DFT results

Q: What does SevenNet-l3i5 (machine-learned potential) give for Zr₂TaNb₂N₅ (Imm2) (uniaxial strain ∥ [100]: +1%)?
A: The strain-induced change in total energy is 0.719 meV atom⁻¹ and the uniaxial tensile stress (negative in compression) is 2.030 GPa.

Q: What does PET-OMat-S+D3(BJ) (machine-learned potential) give for SnGeSe4 (I-4) (-0.75% biaxial strain in the (001) plane) (remark: doubtful: it relaxed to a cell whose proportions differ from the given one's by over 8%)?
A: The strain-induced change in total energy is 0.142 meV atom⁻¹ and the avg. in-plane stress (+ = tension) is -0.134 GPa.